1. Ga3LaMg4 (P4/mmm, no. 123): HSE bulk modulus 52 GPa
2. LiNaS2Zn (Cm, no. 8), using the NaLiMnS2 cell parameters: HSE bulk modulus 34 GPa
3. Al2Fe2Ir2MnTi (I-4, no. 82): PET-OMat-S (machine-learned potential) bulk modulus 178 GPa
4. CaPbSeS (P4mm): GGA-PBEsol bulk modulus 56 GPa